- amorphous InGaZnO4 quenched at 270 K/ps, O atom (bonded to 2 Ga at 1.80 Å), sample 5, generated by quenching, no defect introduced: LAK on r2SCAN geometries (remark: such values missed their lab check; a learned potential made the glass; the sign means little, as η is near 1) ¹⁷O NMR quadrupolar coupling parameter C_Q -3.69 MHz
- amorphous In-Zn oxide (In:Zn = 1:1), O atom (bonded to 2 In and 2 Zn; to 2 In and 1 Zn without the defect; 3.44 Å from the defect) at an O vacancy holding one H (charge +1; as H on metal; the missing O was bonded to 3 In and 1 Zn; nearest metals In at 2.0 Å, In at 2.3 Å, In at 2.5 Å, Zn at 2.6 Å and Zn at 2.6 Å): HSE06 on r2SCAN geometries (remark: such values missed their lab check; a learned potential made the glass) ¹⁷O NMR quadrupolar coupling parameter C_Q -2.34 MHz